Simulation summary

r2SCAN + SOC + Boltzmann transport with a constant mean free path predicts that OsO2 [Pa-3] (r2SCAN structure) (remark: the same calculation in r2SCAN missed its lab check) has a low-field Hall coefficient R0 at T = 295 K of 8.69 ×10⁻¹⁰ m³/C.

HSE06//r2SCAN+rVV10 predicts that the reaction OH(surface) + HCl(g) → Cl(surface) + H2O(g) on Si0.5Ge0.5(100), with OH on each dimer's Si and H on its Ge, on alternate sides of the row, after replacing 2.4 OH per nm² by Cl (1.23 nm² cell) (remark: r2SCAN+rVV10 missed its lab check on metals; one random arrangement of the alloy) has a mean energy change of the reaction on going from zero to this coverage of -0.23 eV and a mean energy change of the reaction on going from 1.6 nm⁻² to this coverage of -0.22 eV.

ωB97M-V/SMD//B3LYP-D4 with no outer waters gives the [Cu(CH2N5)2(H2O)3] species in an aqueous medium (square pyramidal, doublet, ligand bound by 2 ring N; ligand, in any protonation state: 5-aminotetrazolate) a highest occupied MO energy of -9.235 eV, a LUMO energy level (E_LUMO, potentially a diffuse state) of -0.689 eV, a ΔE_solv (continuum model) of -204.0 kJ mol⁻¹ and a molecular dipole moment of 14.81 D.

HSE06-D3(BJ)//r2SCAN+rVV10 predicts that the etch step *Hf + *NH2 + HI(g) → *Hf-I + NH3(g) (HI turning NH2 into NH3) on aminated monoclinic HfO2(001) with 3.8 nm⁻² of bridging NH2 and 3.8 nm⁻² of bridging OH (periodic surface cell, 1.06 nm² in area) (remark: not checked against measurements; a better way to the gas may need less; the surface is metastable, as it has a lower form) has a product desorption energy of 1.18 eV.